DFT results

| compound | symmetry | method | heat of formation [eV per atom] |
|---|---|---|---|
| monoclinic SnCdAgCuS<sub>2</sub>Te<sub>2</sub> | No. 5 | PBEsol | -0.25 |